Simulation summary

1. (0001)-oriented wurtzite-type Zn0.67Mg0.33O between Zr-terminated ZrB2(0001) electrodes at zero bias, 8 cation planes thick, ordered alloy with zigzag chains of the rarer cation, AlB2-type ZrB2 strained to fit the film, single domain, at the interface that the polarization points away from: r2SCAN+rVV10 (remark: not checked against measurements; an interface reacted) areal density of Mg(film)–Zr(electrode) contacts 7.3 per nm², minimum distance between Mg in the film and Zr in the electrode 3.05 Å, mean interfacial bond length between film Mg and electrode Zr 3.19 Å